| Crystal | Space group | Case | Functional | Remark | Result |
|---|---|---|---|---|---|
| MgSmZn | P-62m | - | PBEsol | - | enthalpy of formation -0.20 eV/atom |
| ordered HgSe0.25Te0.75 | P-4m2 | - | LDA | - | volume per atom 32.4 Å³ per atom |
| O4PTl3 | P63 | - | PBEsol | - | total (electronic + ionic) dielectric constant 14.3 |
| Al2S4Te | C2/m | - | rev-vdW-DF2 | - | volume per atom 23.3 Å³ per atom |
| NiAs-type IrSb | - | +1.2% uniaxial strain along [1-100] | MACE-MPA-0 (machine-learned potential) | without LO-TO splitting | highest optical phonon frequency at Γ 170 cm^-1 |
| ordered Rb0.5Cs0.5YSe2 | P-6m2 | - | PET-OMAD-S (machine-learned potential) | - | elastic stiffness constant C44 23.19 GPa; Poisson's ratio (Hill) 0.253; longitudinal sound velocity vl (polycrystalline) 3.699 km/s; polycrystalline shear wave velocity 2.127 km/s; Debye temperature from elastic constants 225.5 K |
| AlGa2NP2 | I-4m2 | - | PBEsol | - | volume per atom 17.0 Å³ per atom |
| BrCs6H4I | C2/m | - | r²SCAN | - | minimum optical phonon frequency ω_min at the Γ point (imaginary modes negative) 25.13 cm^-1; ε∞ (isotropic average) 2.755; polarization-averaged long-wavelength refractive index 1.660 |